First-principles data

HSEsol, of the electrons alone, at long wavelengths gives SnPb2Ca5Br16 (Cm) a refractive index (RI) of 1.838 and a birefringence Δn of 0.031.
r2SCAN+rVV10 gives the (100) surface of CuMg3Hg12S16 (I-43m) an E_surf of 0.5 J/m^2.
r2SCAN predicts that NbScO2 (P2_1/m) has a shear modulus μ of 75 GPa and a Young's modulus E of 192 GPa.
r2SCAN gives MoTa31Li32O64 (Cm) a cell volume per atom of 9 Å³ per atom.
r2SCAN gives Zr16ScBi15O56 (R-3m) a volumetric mass density of 7.37 g/cc, a ΔE vs. competing phases of 73 meV atom⁻¹ and an atomization energy per atom of 5.90 eV per atom.
r2SCAN+rVV10 gives AsTe5 (Cmmm) a volumetric mass density of 6.55 g/cc, a ΔE vs. competing phases of 84 meV atom⁻¹, an atomization energy per atom of 2.52 eV per atom and a density of states at the Fermi level of 0.49 per eV per atom.
r2SCAN gives Ti3CSb (Cmcm) (face: (1 3 0), rich: Sb) a (130) surface energy γ for the lowest-energy termination at the antimony-rich limit of 0.77 J/m^2 and a work function of the most stable (130) termination in the Sb-rich limit of 4.31 eV.
r2SCAN gives ZnRu47Co16 (Cm) a bulk modulus of 284 GPa.
r2SCAN+rVV10 gives AuSb15Si16Te48 (P1) an enthalpy of formation of -0.1 eV per atom.
r2SCAN+rVV10 gives LaI2F (P6_3/mmc) a net spin moment of 0.0 Bohr magnetons per atom.
PBEsol gives InAg3Ba2 (Cm) a bulk modulus of 40 GPa.
r2SCAN predicts that GaMnCo2 (P4/mmm) has a cell volume per atom of 12 Å³ per atom.